First-principles data

atomic Ni adsorbed on Al/Ni-terminated NiAl(110)
functional: rev-vdW-DF2
Bader charge on the adsorbate (net): -0.65 e
adsorption-induced work function shift Δφ for a surface area of 0.94 nm² per adsorbate: -0.20 eV
maximum harmonic vibrational wavenumber of the adsorbate: 191 1/cm

Ne–V pair (neutral atoms, isolated), lowest-energy state found, zero impact parameter, as a function of c.m. collision energy
functional: scalar-relativistic r²SCAN
remark: not checked against measurements; r2SCAN's free V atom has a configuration that isn't the lowest in CCSD(T)
turning-point distance for a collision energy of 1 eV: 1.820 angstrom
turning-point distance for a collision energy of 3 eV: 1.595 angstrom
turning-point distance for a collision energy of 10 eV: 1.346 angstrom
turning-point distance for a collision energy of 30 eV: 1.104 angstrom
turning-point distance for a collision energy of 100 eV: 0.811 angstrom

Ru adatom on free-standing O-doped 1H-MoS2 monolayer (one upper-face S replaced by O)
functional: r²SCAN+rVV10
remark: this method missed its lab check
E_ads at the most favorable site, referenced to the isolated atom, positive for binding: 2.87 eV
energy of the transition state for crossing the sheet, with the free atom as zero: 0.31 eV
energy at the most stable site relative to bulk Ru: 3.80 eV
transition-state energy for passing through the sheet, relative to bulk Ru: 6.98 eV
energy change from an adatom on the pristine sheet to the most stable site: -0.02 eV
energy difference between the penetration transition state and an adatom on the pristine sheet, positive if the transition state is higher: 3.16 eV

S at the Σ9 (221)[1-10] symmetric tilt grain boundary in fcc Ir, one solute atom per 0.89 nm²
functional: RPBE
remark: the same calculation in r2SCAN missed its lab check
min E_seg vs. substitutional solute in bulk Ir (E_seg < 0: segregation favored): -1.37 eV

amorphous SiO2 with 4.1 OH per nm², reaction Mo(CO)6 → Mo(CO)5* + CO at a full inhibitor layer of butylphosphonic acid (bound by BuPO3H2 + OH* → PC4H10O3* + H2O; 3.4 per nm²), 1.45 nm² cell, gas at 10 Pa
functional: transition-state theory on r²SCAN+rVV10
remark: not checked against measurements; from a constrained structure, not a true saddle; one patch of a glass that a learned potential made; the slab has a lower form; with estimated vibrations
base-10 logarithm of the per-site net rate in s⁻¹ at 150 °C, assuming no competing reactions: -21.1
base-10 logarithm of the per-site net rate in s⁻¹ at 250 °C, assuming no competing reactions: -17.2
base-10 logarithm of the per-site net rate in s⁻¹ at 350 °C, assuming no competing reactions: -14.5

gas-phase reaction Si(iPr)F3 → SiHF3 + propene
functional: PBE0-D3(BJ)
remark: not checked against measurements
HTS − H_reactants at 298 K, single step: 338.3 kJ/mol
entropy of activation at 298 K and 1 bar (one step): -3 J/(mol K)

wurtzite ZnO (P63mc), Al on Zn's site next to a vacancy of Zn, charge +1, spin 1, about Cs symmetry, nucleus: Zn with 4 O at 1.93 to 2.01 Å, 2.01 Å from the atom with the most spin, mean of 2 alike
functional: r²SCAN on HSE06 geometries
⁶⁷Zn quadrupolar coupling constant CQ: 11.0 MHz
integrated spin magnetization in the atom's Voronoi volume: 0.016 electrons

gaseous SiH(OMe)⁺, doublet, cation of: hydrido(methoxo)silicon
functional: ωB97X-D3(BJ)
center–ligand internuclear distance R(Si–H): 1.504 angstrom
silicon–oxygen distance: 1.552 angstrom
angle between the Si–H and Si–O bonds: 112 °

the reaction RuF5* + Zn* → RuF4* + ZnF* on Ru(0001)
functional: rev-vdW-DF2
remark: the saddle is only one stage's, and another may be higher; DFT didn't follow the whole path
d(Ru–F) at the transition state for the bond being cleaved: 2.42 angstrom
dTS(F-Zn), forming bond: 2.21 angstrom
ν‡ (magnitude of the imaginary frequency, fixed slab): 97 1/cm
q_Bader(ads) at the TS: -1.00 e
ZPE correction to the forward barrier: -0.03 eV

amorphous Ga-Zn oxide (Ga:Zn = 5:1), O atom (bonded to 2 Ga; 3.90 Å from the defect) at an O vacancy holding two H (charge 0; as two H on metals; the missing O was bonded to 2 Ga and 2 Zn; nearest metals Zn at 1.8 Å, Ga at 2.0 Å, Ga at 2.1 Å, Zn at 2.3 Å and Ga at 3.3 Å)
functional: r2SCAN meta-GGA
remark: such values missed their lab check; a learned potential made the glass
¹⁷O NMR quadrupolar coupling parameter C_Q: 5.81 MHz
EFG tensor asymmetry: 0.62

wurtzite AlN (P63mc, hexagonal), N antisite on the Al site, charge +3, spin 1/2, about Cs symmetry, nucleus: N with 3 Al at 1.88 to 1.91 Å, with the most spin
functional: HSE06 hybrid DFT
isotropic hyperfine parameter A_iso of ¹⁴N: 24.0 MHz
¹⁴N anisotropic hyperfine constant b (A∥ = a + 2b): 37.8 MHz
CQ(¹⁴N): 5.82 MHz
asymmetry parameter of the electric-field-gradient (EFG) tensor: 0.05
integrated spin magnetization in the atom's Voronoi volume: 0.841 electrons
s contribution to the site's PAW-sphere spin magnetisation: 0.019 electrons

amorphous mixed oxide of indium, gallium and zinc in the atomic proportions 5:1:3, Zn atom (bonded to 4 O; 3.32 Å from the defect) at an O vacancy holding two H (charge 0; as two H on metals; the missing O was bonded to 3 In and 1 Ga; nearest metals Ga at 1.9 Å, In at 2.3 Å, In at 2.3 Å, In at 2.4 Å and In at 3.5 Å)
functional: LAK on r²SCAN geometries
remark: such values missed their lab check; a learned potential made the glass
⁶⁷Zn quadrupole coupling constant (C_Q): 30.5 MHz

vacant O site in amorphous In–Ga–Zn oxide (In:Ga:Zn = 1:3:6)
functional: r2SCAN meta-GGA
remark: a learned potential made the glass; probably too shallow; leaves out levels buried in the valence band; some of its traps are shallow in r2SCAN, and may ionise in a larger cell
SD over sites of the filled KS defect level, q = 0: 0.33 eV

w-AlN:(Ti,C) with Ti substituting 4.17% of cations and C substituting 4.17% of anions, 0 GPa, Al46Ti2C2N46 quasirandom supercell, single configuration, one polar domain
functional: r2SCAN meta-GGA
remark: the same calculation in r2SCAN+rVV10 missed its lab check
piezoelectric coefficient d33: 5.4 pm/V
piezoelectric coefficient d31: -2.1 pm/V
piezoelectric coefficient d15: -2.1 pm/V
effective piezoelectric coefficient d33,f of a clamped film along c: 4.17 pm/V

the aqueous oxidation of the Si-Ge bond of Si(OSiH3)(GeH3)2-GeH3 (a cluster model of SiGe under its native oxide) by peracetic acid, 3 further explicit waters, etchant at 1 mol/L, an alternative to the lowest path found, multistep oxidation
functional: PBE0-D3(BJ)/SMD//B3LYP-D4
remark: this method missed its lab check; ωB97M-V's barriers for Ge and SiGe are far above those from measured etch rates
ΔG‡ at 25 °C (maximum rise in G from the reactants or any prior minimum): 91.2 kJ/mol

bilayer of WSSe (S-W-Se from the bottom) on MoSSe (Se-Mo-S from the bottom) sliding from AbA BcB to AbA CaC stacking, site letters run upward, cations lowercase and anions uppercase, layers constrained to equal in-plane lattice constants
functional: r²SCAN+rVV10
remark: not checked against measurements
half the magnitude of the change in 2D out-of-plane polarization on switching: 0.567 pC/m
binding energy between AbA CaC-stacked layers: 21.69 meV/Å²
barrier to interlayer sliding (initial stacking AbA CaC): 16.08 meV per unit cell
sliding barrier per area (initial stacking AbA CaC): 1.773 meV/Å²
sliding barrier (out of AbA BcB stacking): 14.95 meV per unit cell
peak shear stress τ_peak for interlayer slip from AbA CaC stacking: 473 MPa

thermally activated ALD of PtSi using Pt(CH3)2(CO)2/SiH3CH3 cycles on PtSi(011) terminated by silicon (cell edges b < a < c), doses: 10 Pa for 2 s then 100 Pa for 10 s, with 5 s purges
functional: a mean-field microkinetic model on rev-vdW-DF2 (worse than guessing on published processes)
remark: this model missed its lab check; growth from the precursor alone may be false; the model has no sink for the precursor's carbon, so any that stays limits growth; saturation is unsure, as dense layers rebuild the surface; no growth of PtSi, with solid C favoured; that may be false, as this functional puts deposition too far uphill
net number of Pt atoms deposited per unit area per cycle at 100 °C: 0.00 atoms/nm²
net number of Si atoms deposited per unit area per cycle at 100 °C: 0.00 atoms/nm²

polar orthorhombic HfO2 (space group 29) with cation-site Al at 6.25% and compensating O vacancies on 1.56% of the O sublattice, (001) thin film, in-plane biaxial strain +1%, one Hf30Al2O63 quasirandom supercell, homogeneous ferroelectric switching along the Pbcm path in which O²⁻ penetrates the cation planes
functional: r2SCAN meta-GGA
remark: not checked against measurements
switching barrier Eb: 187.2 meV per formula unit
relative energy of the reversed state (initial state = 0, dopants not redistributed): 13.0 meV per formula unit
½ΔP on switching, c-axis component: 75.7 μC/cm2

a shorted capacitor of tetragonal (P4mm) PbTiO3 (001) between Rh(001) electrodes, 17 cation planes thick, ending in TiO2, fcc Rh strained to fit the film, abrupt single-domain model
functional: r²SCAN+rVV10
remark: not checked against measurements; carriers spilled into the film in r2SCAN+rVV10, so barriers and fields reflect a pinned band edge, not the interface
electric field across the film thickness (negative when opposing the polarisation): -3.2 MV/cm

aqueous conversion of [WF5(OH)] (octahedral, singlet) to [WF5(OH)(H2O)] (pentagonal bipyramidal, singlet), any H2O consumed or released counted as liquid water
functional: r²SCAN-D4/SMD//B3LYP-D4 with no outer waters
remark: not checked against measurements
standard-state Gibbs free energy change (25 °C): 18.0 kJ/mol

melt-quenched amorphous InGaZnO4 (quench rate 270 K/ps), O atom (of a hydroxyl; neighbours Ga at 2.06 Å (which has 5 O), Zn at 2.14 Å (5 O), In at 2.17 Å (6 O); H at 0.964 Å; 0.96 Å from the defect) at interstitial H (charge +1; as a hydroxyl; nearest metals Ga at 2.3 Å, In at 2.5 Å, Ga at 2.5 Å, Zn at 2.6 Å and Ga at 2.7 Å)
functional: LAK ΔSCF on r²SCAN geometries
remark: a learned potential made the glass; without the cell's charged background, about 0.2 eV higher per unit of positive charge
O 1s chemical shift in binding energy, referenced to the average of all O sites in the defect-free film: 2.12 eV

α-AlF3(01-12) with one added AlF3 unit, reaction Al* + 3 F* + SiBr4(g) → AlF2Br(g) + SiFBr3(g) at the added Al atom (originally bonded to 5 F), 1.92 nm² cell
functional: rev-vdW-DF2//r²SCAN+rVV10
remark: r2SCAN+rVV10 missed its lab check on which materials etch
overall energy of reaction per atom etched: 2.62 eV

Ti2Rh (I4/mmm, tetragonal), at the r2SCAN equilibrium geometry
functional: DFT (PBEsol)
⟨vF⟩: 4.61 ×10⁵ m/s

O vacancy close to the Si(001)/SiO2 interface, 3.1 Å into a-SiO2 from interface 2, 2 Si neighbors, EF = E_VBM(Si), O2 molecule reference
functional: r2SCAN meta-GGA
remark: one site in one model; probably a metastable form; the defect moves or rebonds away from this site; not converged with the cell's size; not checked against measurements
E^f (q = +2): 7.68 eV